Calculated properties

* Ge(100)-(2×1):H,OH with one of each on every dimer and all OH along the same edge of the row, Si atom (in Cl3Si; bonded to 3 Cl, and to O of the surface) of the adsorbed product of the step O-H* + SiCl4 → O-SiCl3* + HCl, coverage 0.78 per nm²: HSE06 ΔSCF on r2SCAN+rVV10 geometries (remark: its lab check passed, but had no case like this; the product may have lower forms) Si 2p3/2 binding energy (referenced to the vacuum level of the adsorbate-free surface, calibrated to one measured line) 108.23 eV
* otherwise H-saturated Si(110) surface, band of the Ge-Cl stretch of Cl bonded to Ge (one mode per cell) at the reacting site after the step SiHCl3(g) → SiHCl2* + Cl* (at two bonded surface atoms (bare Ge and bare Ge)), 1.3 nm² cell: DFT (PBEsol) (remark: not checked against measurements; the product may have lower forms) infrared intensity I⊥ (per cell, field perpendicular to the surface plane) 3.2 km/mol
* the reaction PtCl2(CO)2* → PtCl2(CO)* + CO* on Si-terminated PtSi(011) (axes b < a < c) precovered with 17.7 Pt per nm², 1.58 nm² cell: harmonic transition-state theory on RPBE//rev-vdW-DF2 (remark: the surface itself rearranges; may be too fast, as any rise to the separated fragments isn't counted) reactive sticking coefficient at 300 °C (log10) 0.0
* diamond(100)-(2×1):H (one H on each dimer atom) with 2.0 HCl/nm² adsorbed, removal of one surface atom as CCl2(g), 1.01 nm² cell: RPBE//r2SCAN+rVV10 (remark: not checked against measurements; a rebuilt layer, which a real surface needn't reach; an upper bound) removal energy at the easiest site found, with any ligands taken from the surface 5.00 eV
* GaN, W on the Ga site (WGa), charge +1, 2 unpaired electrons, no free-carrier scattering, averaged over directions: r2SCAN + T-matrix and Boltzmann transport (remark: this method missed its lab check on dopants that give free carriers; the defect's scattering is probably a little low; leaves out scattering by the defect's spin or reorientation) κph (T = 300 K, n_def = 1 × 10¹⁷ cm⁻³) 239 W/m-K, phonon heat conductivity for 1 × 10¹⁸ defects per cubic centimetre at 300 K 231 W/m-K, lattice heat conductivity for 1 × 10¹⁹ defects per cubic centimeter at 300 K 188 W/m-K, kph (300 K, defect conc. 1e20 cm⁻³) 95.1 W/m-K, phonon heat conductivity for 1 × 10²¹ defects per cubic centimeter at 300 K 30.4 W/m-K
* gaseous Nb(iPr)Cl4, name: tetrachloro(isopropyl)niobium: binary-encounter-Bethe (BEB) theory on Hartree-Fock orbitals with an ωB97M-V threshold (remark: not checked against measurements) 70 eV total electron ionisation (EI) cross-section 23.4 Å², 100 eV total electron ionisation (EI) cross-section 22.7 Å², 200 eV total electron ionisation (EI) cross-section 17.9 Å², 500 eV total electron ionisation (EI) cross-section 10.4 Å², 1000 eV total electron ionisation (EI) cross-section 6.30 Å²
* a-GaZnO (Ga:Zn = 1:2), Zn atom (bonded to 5 O; to 4 O without the defect; 3.69 Å from the defect) at an O vacancy (charge 0; the missing O was bonded to 3 Ga; nearest metals Ga at 1.4 Å, Ga at 1.7 Å, Ga at 2.4 Å, Zn at 3.4 Å and Zn at 3.7 Å): DFT (r2SCAN) (remark: not checked against measurements; a learned potential made the glass; includes a lasting rearrangement of the glass; with the core hole its sign may differ) initial-state Zn 1s core-level shift (CLS) from the mean Zn binding energy in the defect-free film -0.17 eV, initial-state zinc 1s core-electron binding energy minus that of the same atom without the defect -0.26 eV
* a single Mn adatom on W(110) under 3% of biaxial compression: RPBE (remark: not checked against measurements) minimum activation energy for surface diffusion by hopping 0.336 eV
* La2Si2O7 (amorphous), reaction La-O + H2S → La-SH + H-O of one molecule with one La-O bond, at one 2.43 Å bond picked as typical, with the attacked La bonded to 6 O, and the leaving O to 1 Si and 2 La at angles of 116° and 136° to the bond: transition-state theory on r2SCAN+rVV10 (remark: not checked against measurements; a learned potential made the glass; other bonds change too; may be several orders of magnitude too high; the search is unsure in glasses with a metal; rough, as the saddle's unstable mode wasn't resolved; the attacked bond doesn't fully break; a higher saddle may lie on the way; no tunnelling or back reaction) base-10 logarithm of the unimolecular rate constant in s⁻¹ for reaction of the pre-reactive complex at 25 °C 2.2, lg r at 25 °C (reaction frequency r per bond in s⁻¹, gas uptake equilibrated at 1 bar) -20.3
* AlN, vacancy–S complex (VAl–SN), net spin 1 μB at charge -1 and 0 μB at charge -2: HISS mass-weighted lattice relaxation ΔQ between the -1 and -2 charge states 1.25 amu^½ Å, max. atomic displacement, -1/-2 0.13 Å
* Ti2AlC (P63/mmc, no. 194), Sn diffusing interstitially: PBEsol on r2SCAN geometries (remark: not checked against measurements) migration barrier within the (001) plane 1.12 eV, upper bound on the migration barrier for three-dimensional diffusion 9.57 eV, transition-state solution energy of Sn, highest saddle, vs. elemental bulk Sn 1.33 eV
* OsAl (Pm-3m), Os migration by the vacancy mechanism, self-diffusion, rich limits set by the pure elements or spontaneous vacancies, ignoring other compounds: RPBE on r2SCAN geometries (remark: the same calculation in r2SCAN missed its lab check; an upper bound; diffusion in real samples may be far faster) Ea for diffusion, equilibrium cv, Os-rich 3.97 eV, Ea for diffusion, equilibrium cv, Al-rich 3.25 eV
* bare m-HfO2(001) surface, O atom (bonded to C, and to 2 Hf of the surface) of intact adsorbed hexafluoroacetylacetone (enol), coverage 0.95 per nm²: r2SCAN+rVV10 (remark: the surface is metastable, as it has a lower form; at best metastable, as a reacted form is lower; a bond of the surface opens) internuclear distance of the oxygen-carbon bond 1.33 Å, shortest adsorbate–surface O–Hf distance 2.16 Å, O-Hf bond length to surface (max) 2.23 Å, height relative to the topmost heavy atom of the surface before adsorption 0.4 Å
* 4H-SiC(11-20) with an overlayer of SiO2, Si atom (bonded to 3 O at 1.58 to 1.68 Å and 1 Si at 2.33 Å; 1.4 Å from the defect's centre; 1.6 Å into the amorphous SiO2 from the interface) at an O vacancy (charge 0; 2.0 Å into the amorphous SiO2 from the interface) in a stack: PBEsol ΔSCF on HSE06 geometries (remark: atoms' shifts narrowly missed their lab check; one small model of the interface; the frozen core made Si's shifts 12% too large in test molecules) defect-induced shift in the Si 2p binding energy of the same atom -0.78 eV, initial-state component of the Si 2p CLS vs. the same atom in the defect-free cell -0.29 eV, final-state (screening) contribution to the Si 2p binding energy shift relative to the same atom in the defect-free structure -0.49 eV
* wet-etch step in which aqueous F⁻ breaks the Si-Br bond of Si(SiH3)3-Br (a model cluster for silicon previously etched with a halogen), 1 further explicit water, etchant at 1 mol/L, associative path: ωB97M-V/C-PCM//B3LYP-D4 (remark: this method missed its lab check; no saddle was found, so a constrained structure stands in for it; with so few waters the separated reactants lie too high, so the etchant seems too reactive) G_rel(TS2) at 25 °C (Si–Br bond rupture, isolated reactants = 0) -89.5 kJ/mol
* Sn at an W site in a-Ru46W28N26, mean over sites: DFT (r2SCAN) (remark: a learned potential made the glass) Bader charge of Sn 1.03 e, Bader atomic volume of Sn 14.4 Å3, Sn magnetic moment 0 Bohr magnetons, nearest-neighbor distance of Sn 2.16 Å